KNa(HNO<sub>3</sub>)<sub>4</sub>(NO<sub>3</sub>)<sub>2</sub> in #1 / r2SCAN+D3 / modulus of rigidity: 6 GPa / elastic modulus (E): 15 GPa
Li-Rh-Al compound LiRhAl<sub>2</sub> in #67 / DFT (PBEsol) / modulus of rigidity: 77 GPa / elastic modulus (E): 191 GPa